DFT results

MgCd2S2Se (P3m1, no. 156), (11-20) plane strained biaxially by -0.8%
functional: HSE06@PBE
calculated smallest direct gap: 1.986 eV

Li4TiCO6 (C2, no. 5), (001) plane strained biaxially by -1%
functional: hybrid DFT (HSE06)
calculated smallest direct gap: 6.209 eV

K2TaSbO6 (Fm-3m, no. 225)
functional: HSE06@PBE
calculated smallest direct gap: 4.151 eV

In3GaSe3S (P3m1, no. 156)
functional: HSE06@PBE
calculated smallest direct gap: 1.038 eV